monoclinic hafnia, Ta–Ca defect pair (Ta_Hf–Ca_Hf), q = -1 by r²SCAN (remark: such values missed their lab check, which had only other elements) → initial-state Hf 4f binding-energy shift from the perfect crystal (one atom 3.6 Å from the defect's centre) -0.40 eV, initial-state Hf 4f binding-energy shift from the perfect crystal (one atom 4.4 Å from the defect's centre, the lower in value of 2 sorts there) -0.37 eV, initial-state Hf 4f binding-energy shift from the perfect crystal (one atom 4.4 Å from the defect's centre, the higher in value of 2 sorts there) -0.25 eV, initial-state Hf 4f binding-energy shift from the perfect crystal (one atom 4.5 Å from the defect's centre) -0.06 eV
hafnon (hafnium silicate), vacancy–La defect pair (V_O–La_Hf), q = -1 by r²SCAN (remark: such values missed their lab check, which had only other elements; the frozen core may make Hf's shifts 10 to 20% too large) → initial-state Hf 4f binding-energy shift from the perfect crystal (one atom 2.9 Å from the defect's centre) -0.37 eV